Within DFT-PBEsol, the (110) surface of FePt4Pd (space group P4/mmm) (5.8 Å film) is found to have a N(E) within ~0.2 eV of EF of 1.375 states/eV per atom, a spin polarization P close to the Fermi level of -6.48 % and a largest local magnetic moment (spin contribution) of 3.213 Bohr magnetons.

Within DFT-PBEsol, the (11-20) YScAu2Ga2 surface (space group P-3m1) (8.8 Å film) is found to have a N(E) within ~0.2 eV of EF of 0.627 states/eV per atom.